DFT results

* TaSi2 (No. 139), (102)-oriented surface: r2SCAN WF 4.6 eV [lab value: TaSi2 (P6222): work function 4.71 eV (298 K)]
* BeNi11Ge4 (No. 139), (112)-oriented surface, ISPIN = 1: r2SCAN WF 4.9 eV
* InRh2P (No. 59), (011)-oriented surface: r2SCAN WF 4.4 eV
* Ti2C (No. 136), (210)-oriented surface: r2SCAN WF 3.6 eV